DFT results

With PBEsol on HSE06 geometries, we obtain for a N–Zn defect pair (N_O–Zn_Al) in corundum (Al2O3) (charge 0, spin 1, about C1 symmetry, nucleus: Al with 5 O at 1.84 to 1.96 Å and 1 N at 1.94 Å, 1.94 Å from the atom with the most spin) a quadrupole coupling constant C_Q(²⁷Al) of -3.30 MHz and an atomic spin population (Voronoi partitioning) of 0.008 electrons.
Calculations on the reaction HI(g) → I(surface) + 1/2 H2(g) on initially bare Si(100), with buckled dimers (p(2×2)), after adsorbing 8.5 I per nm² (1.18 nm² cell) with rev-vdW-DF2//r2SCAN+rVV10 (remark: r2SCAN+rVV10 missed its lab check on metals; a rebuilt layer, which a real surface needn't reach) yield a cumulative average reaction energy up to this coverage, starting from zero of -1.32 eV.